First-principles data

When the conversion of adsorbed MoO2(CH3)Cl and adsorbed hydrogen into adsorbed MoO2Cl and adsorbed CH4 on Mo(111) is calculated with RPBE//rev-vdW-DF2, the activation energy relative to the separately adsorbed reactants is 0.72 eV.
When the reaction C2H4* + O* → CH2CH* + OH* on Rh(211) is calculated with rev-vdW-DF2 (remark: this method missed its lab check), the activation energy relative to the separately adsorbed reactants is 1.20 eV.